Simulation summary

With r2SCAN meta-GGA, we obtain for CuBiNa2Cl6 [R3] a max. longitudinal piezoelectric e coefficient of 0.20 C/m², a highest effective piezoelectric coefficient d_33 along any direction of 16.5 pC/N, a highest longitudinal piezoelectric g coefficient of 274.4 mV m/N, a maximum shear-mode piezoelectric charge constant among all cuts of 19.5 pC/N, a hydrostatic piezoelectric coefficient d_h of 5.7 pC/N and a largest squared coupling factor for thickness-extensional (TE) vibration of a plate of 3.5 %.

Calculations on NaZnP [F-43m] with r2SCAN meta-GGA yield a max. longitudinal piezoelectric e coefficient of 2.03 C/m², a highest effective piezoelectric coefficient d_33 along any direction of 86.5 pC/N, a highest longitudinal piezoelectric g coefficient of 217.0 mV m/N, a maximum shear-mode piezoelectric charge constant among all cuts of 149.8 pC/N, a hydrostatic piezoelectric coefficient d_h of 0.0 pC/N and a largest squared coupling factor for thickness-extensional (TE) vibration of a plate of 29.6 %.